First-principles data

formula & symmetry & theory & result \\
\hline
TaRhSn & F-43m & r²SCAN & Ta 5d orbital occupancy per atom 3.8; tantalum 5d band centre (filled states only, valence band top at zero) -1.88 eV; Rh 4d orbital occupancy per atom 8.3; rhodium 4d band centre (filled states only, valence band top at zero) -2.91 eV; Sn 5s orbital occupancy per atom 1.3; tin 5s band centre (filled states only, valence band top at zero) -7.61 eV \\
orthorhombic LiAgPbBr4 & Imma, No. 74 & r2SCAN+rVV10 & Ag 4d orbital occupancy per atom 9.9; silver 4d band centre (filled states only, valence band top at zero) -2.05 eV; Pb 6s orbital occupancy per atom 2.0; lead 6s band centre (filled states only, valence band top at zero) -6.53 eV; Pb 6p orbital occupancy per atom 1.4; Br 4p orbital occupancy per atom 5.5 \\
monoclinic PuGeI6 & C2/m, No. 12 & r2SCAN+rVV10 & Pu 6d orbital occupancy per atom 2.4; Pu 5f orbital occupancy per atom 5.1; plutonium 5f band centre (filled states only, valence band top at zero) -1.54 eV; Ge 4s orbital occupancy per atom 1.9; germanium 4s band centre (filled states only, valence band top at zero) -6.52 eV; Ge 4p orbital occupancy per atom 1.9 \\
K3TlCe2Se6 & C2/m & r2SCAN+rVV10 & K 3p orbital occupancy per atom 6.0; potassium 3p band centre (filled states only, valence band top at zero) -13.47 eV; Tl 6s orbital occupancy per atom 1.9; thallium 6s band centre (filled states only, valence band top at zero) -3.74 eV; Tl 6p orbital occupancy per atom 1.1; Ce 5d orbital occupancy per atom 2.1 \\
Li2AgPuCl6 & R3 & r2SCAN+U & Ag 4d orbital occupancy per atom 9.9; silver 4d band centre (filled states only, valence band top at zero) -1.80 eV; Pu 6d orbital occupancy per atom 1.8; Pu 5f orbital occupancy per atom 5.2; plutonium 5f band centre (filled states only, valence band top at zero) -0.54 eV; Cl 3p orbital occupancy per atom 5.5 \\
hexagonal Y10Bi3Sb3 & P-62m, No. 189 & r2SCAN+rVV10 & Sb 5s orbital occupancy per atom 1.5; occupied Sb 5s band center relative to the Fermi level -9.98 eV; Sb 5p orbital occupancy per atom 3.7; occupied Sb 5p band center relative to the Fermi level -3.28 eV \\
La2NiPt & P21/m & r²SCAN & La 5d orbital occupancy per atom 2.2; occupied La 5d band center relative to the Fermi level -2.31 eV; La 4f orbital occupancy per atom 0.2; occupied La 4f band center relative to the Fermi level -2.00 eV; Ni 3d orbital occupancy per atom 8.9; occupied Ni 3d band center relative to the Fermi level -1.60 eV \\
rhombohedral Ca3ZrTa3N8 & R-3m, No. 166 & r²SCAN & Zr 4d orbital occupancy per atom 2.1; occupied Zr 4d band center relative to the Fermi level -4.54 eV; Ta 5d orbital occupancy per atom 2.7; occupied Ta 5d band center relative to the Fermi level -4.95 eV; N 2p orbital occupancy per atom 4.3; occupied N 2p band center relative to the Fermi level -4.11 eV \\
orthorhombic Rb2Cd3(SO4)3(OH)2·2H2O & Cmc2_1, No. 36 & r²SCAN & Rb 4p orbital occupancy per atom 6.0; rubidium 4p band centre (filled states only, valence band top at zero) -8.53 eV; Cd 4d orbital occupancy per atom 10; cadmium 4d band centre (filled states only, valence band top at zero) -5.93 eV; H 1s orbital occupancy per atom 0.3; hydrogen 1s band centre (filled states only, valence band top at zero) -6.66 eV \\
tetragonal PZO & P4mm, No. 99 & r²SCAN & O 2p orbital occupancy per atom 4.9; oxygen 2p band centre (filled states only, valence band top at zero) -2.16 eV \\
monoclinic Sr4Sn2Bi5 & P2/m, No. 10 & r2SCAN+rVV10 & Sn 5s orbital occupancy per atom 1.6; occupied Sn 5s band center relative to the Fermi level -7.25 eV; Sn 5p orbital occupancy per atom 3.2; occupied Sn 5p band center relative to the Fermi level -2.27 eV; Bi 6s orbital occupancy per atom 1.9; occupied Bi 6s band center relative to the Fermi level -10.76 eV \\
orthorhombic BaTeS3 & Pnma, No. 62 & r2SCAN+rVV10 & Ba 5p orbital occupancy per atom 6.0; barium 5p band centre (filled states only, valence band top at zero) -12.26 eV; Te 5s orbital occupancy per atom 1.8; tellurium 5s band centre (filled states only, valence band top at zero) -11.58 eV; Te 5p orbital occupancy per atom 3.2; S 3p orbital occupancy per atom 4.9 \\
monoclinic Ni3As2Se2 & C2/m, No. 12 & r²SCAN & Ni 3d orbital occupancy per atom 8.8; occupied Ni 3d band center relative to the Fermi level -2.48 eV; As 4s orbital occupancy per atom 1.8; occupied As 4s band center relative to the Fermi level -11.41 eV; As 4p orbital occupancy per atom 3.5; occupied As 4p band center relative to the Fermi level -4.00 eV \\
monoclinic CuC32N8Cl16 & C2/m, No. 12 & r2SCAN+rVV10 & Cu 3d orbital occupancy per atom 9.3; copper 3d band centre (filled states only, valence band top at zero) -3.39 eV; C 2p orbital occupancy per atom 2.4; carbon 2p band centre (filled states only, valence band top at zero) -6.18 eV; N 2p orbital occupancy per atom 3.5; nitrogen 2p band centre (filled states only, valence band top at zero) -4.87 eV \\
orthorhombic NaCuZrTe3 & Pnma, No. 62 & r2SCAN+rVV10 & Cu 3d orbital occupancy per atom 9.8; copper 3d band centre (filled states only, valence band top at zero) -2.74 eV; Zr 4d orbital occupancy per atom 2.9; zirconium 4d band centre (filled states only, valence band top at zero) -2.96 eV; Te 5s orbital occupancy per atom 1.8; tellurium 5s band centre (filled states only, valence band top at zero) -11.34 eV \\
tetragonal LaHfIr & P4/nmm, No. 129 & r²SCAN & Ir 5d orbital occupancy per atom 7.9; occupied Ir 5d band center relative to the Fermi level -3.03 eV \\
Zn2GeSiN4 & P21 & r²SCAN & Zn 3d orbital occupancy per atom 10; zinc 3d band centre (filled states only, valence band top at zero) -5.01 eV; Ge 4s orbital occupancy per atom 0.9; germanium 4s band centre (filled states only, valence band top at zero) -10.38 eV; Ge 4p orbital occupancy per atom 1.2; germanium 4p band centre (filled states only, valence band top at zero) -4.41 eV \\
Ga2TiO5 & P21 & r²SCAN & Ga 4s orbital occupancy per atom 0.5; gallium 4s band centre (filled states only, valence band top at zero) -5.55 eV; Ga 4p orbital occupancy per atom 0.7; gallium 4p band centre (filled states only, valence band top at zero) -3.45 eV; Ti 3d orbital occupancy per atom 1.9; titanium 3d band centre (filled states only, valence band top at zero) -2.81 eV \\
orthorhombic Sc3AlSe6 & Cmc2_1, No. 36 & r²SCAN & Sc 3d orbital occupancy per atom 1.6; Al 3p orbital occupancy per atom 1.7; Se 4p orbital occupancy per atom 4.7; selenium 4p band centre (filled states only, valence band top at zero) -2.42 eV \\
orthorhombic Fe3Ni3Ir2 & Immm, No. 71 & r²SCAN & Fe 3d orbital occupancy per atom 6.6; occupied Fe 3d band center relative to the Fermi level -3.19 eV; Ni 3d orbital occupancy per atom 8.8; occupied Ni 3d band center relative to the Fermi level -2.19 eV; Ir 5d orbital occupancy per atom 8.0; occupied Ir 5d band center relative to the Fermi level -3.63 eV \\
trigonal BaMgRu2O8 & P-3, No. 147 & r²SCAN & Ba 5p orbital occupancy per atom 5.9; barium 5p band centre (filled states only, valence band top at zero) -11.96 eV; Ru 4d orbital occupancy per atom 5.4; ruthenium 4d band centre (filled states only, valence band top at zero) -5.64 eV; O 2p orbital occupancy per atom 4.9; oxygen 2p band centre (filled states only, valence band top at zero) -3.82 eV \\
Cs2ReH9 & P-62m & r²SCAN & Cs 5p orbital occupancy per atom 6.0; cesium 5p band centre (filled states only, valence band top at zero) -6.39 eV; Re 5d orbital occupancy per atom 6.1; rhenium 5d band centre (filled states only, valence band top at zero) -1.11 eV; H 1s orbital occupancy per atom 1.2; hydrogen 1s band centre (filled states only, valence band top at zero) -1.11 eV \\
CuNiFeF6 & P42nm & r2SCAN+U & Cu 3d orbital occupancy per atom 9.2; copper 3d band centre (filled states only, valence band top at zero) -2.36 eV; Ni 3d orbital occupancy per atom 8.1; nickel 3d band centre (filled states only, valence band top at zero) -3.84 eV; Fe 3d orbital occupancy per atom 6.0; iron 3d band centre (filled states only, valence band top at zero) -3.95 eV \\
tetragonal BiCuMg30O32 & P4/mmm, No. 123 & r²SCAN & O 2p orbital occupancy per atom 5.5; oxygen 2p band centre (filled states only, valence band top at zero) -5.41 eV \\